Computed values

F substituting for Te (F_Te) in tetragonal Zn2TeSe (I-42d, No. 122) was studied in DD-RSH-CAM, where its (+/-) transition level above the valence band equals 1.89 eV and its (+/-) transition level below the conduction band equals 0.91 eV.